gaseous GeH2F2, name: difluorogermane by binary-encounter-Bethe (BEB) theory on Hartree-Fock orbitals with an ωB97M-V threshold (remark: not checked against measurements) → electron impact energy at maximum σ_ion 98 eV
gaseous CF3NO, name: trifluoronitrosomethane by binary-encounter-Bethe (BEB) theory on Hartree-Fock orbitals with an ωB97M-V threshold (remark: not checked against measurements) → electron impact energy at maximum σ_ion 120 eV
gaseous H2O2, name: hydrogen peroxide by binary-encounter-Bethe (BEB) theory on Hartree-Fock orbitals with an ωB97M-V threshold (remark: not checked against measurements) → electron impact energy at maximum σ_ion 100 eV
gaseous GaF3, name: gallium trifluoride by binary-encounter-Bethe (BEB) theory on Hartree-Fock orbitals with an ωB97M-V threshold (remark: not checked against measurements; its ionization threshold is unsure) → electron impact energy at maximum σ_ion 127 eV
gaseous CH2NHMe, name: methylaminomethyl radical by binary-encounter-Bethe (BEB) theory on Hartree-Fock orbitals with an ωB97M-V threshold (remark: not checked against measurements) → electron impact energy at maximum σ_ion 76 eV
gaseous SF4Cl, name: chlorotetrafluorosulfur by binary-encounter-Bethe (BEB) theory on Hartree-Fock orbitals with an ωB97M-V threshold (remark: not checked against measurements) → electron impact energy at maximum σ_ion 106 eV
gaseous N2O, name: nitrous oxide by binary-encounter-Bethe (BEB) theory on Hartree-Fock orbitals with an ωB97M-V threshold (remark: not checked against measurements) → electron impact energy at maximum σ_ion 101 eV
gaseous SF4, name: sulfur tetrafluoride by binary-encounter-Bethe (BEB) theory on Hartree-Fock orbitals with an ωB97M-V threshold (remark: not checked against measurements) → electron impact energy at maximum σ_ion 122 eV
gaseous SiH3, name: silyl radical by binary-encounter-Bethe (BEB) theory on Hartree-Fock orbitals with an ωB97M-V threshold (remark: not checked against measurements) → electron impact energy at maximum σ_ion 56 eV
gaseous C6F14, name: perfluorohexane by binary-encounter-Bethe (BEB) theory on Hartree-Fock orbitals with an ωB97M-V threshold (remark: not checked against measurements; its ionization threshold is unsure) → electron impact energy at maximum σ_ion 130 eV
gaseous SiH2Cl2, name: dichlorosilane (DCS) by binary-encounter-Bethe (BEB) theory on Hartree-Fock orbitals with an ωB97M-V threshold (remark: not checked against measurements) → electron impact energy at maximum σ_ion 69 eV
gaseous guan, name: the neutral radical of the N,N'-diisopropyl-2-dimethylamidoguanidinato ligand by binary-encounter-Bethe (BEB) theory on Hartree-Fock orbitals with an ωB97M-V threshold (remark: not checked against measurements) → electron impact energy at maximum σ_ion 79 eV